Calculated properties

Within r2SCAN ΔSCF on r2SCAN+rVV10 geometries, a Ta atom (in Cl3Ta; bonded to 3 Cl, and to 4 Ta of the surface) of reacted TaCl5 (split into Cl3Ta (on Ta) and 2 × Cl (on Ta)) on bare Ta(110) (coverage 0.81 per nm²) (remark: its lab check passed, but had no case like this; other products may be lower; less sure for a transition metal in a compound) is found to have a core-level Ta 4f7/2 binding energy (from the Fermi level, calibrated to one measured line) of 22.89 eV, a core-level Ta 4f7/2 binding-energy shift (relative to the substrate's own line) of 1.32 eV, an initial-state part of the Ta 4f7/2 shift (relative to the substrate's own line) of 1.57 eV and a final-state (screening) part of the Ta 4f7/2 shift (relative to the substrate's own line) of -0.25 eV.